rev-vdW-DF2 on r2SCAN+rVV10 geometries run on Si22C22O33H66 supercell representing low-k OSG (SiCOH) with one terminal methyl per Si, reaction Si-O + CH3OH → Si-OCH3 + H-O of one molecule with one Si-O bond, single typical site: bond length 1.63 Å, Si under attack with 3 O and 1 C neighbors, departing O with 2 Si neighbors and a bond angle of 148° (remark: not checked against measurements; the glass is a bond-switching model) finished: E(pre-reaction complex) − E(empty glass) − E(free molecule) = -0.25 eV
DD-PBE0 on HSE06 geometries run on B1 MgO, Ti–Al complex (Ti_Mg–Al_Mg), charge +1, spin 1, about C2v symmetry, nucleus: O with 5 Mg at 2.08 to 2.12 Å and 1 Ti at 2.14 Å, 2.14 Å from the atom with the most spin, mean of 2 alike finished: ¹⁷O Fermi contact term = 0.12 MHz, anisotropic ¹⁷O hyperfine coupling constant b (A∥ = a + 2b) = -1.78 MHz, net spin within the atom's Voronoi cell = 0.033 electrons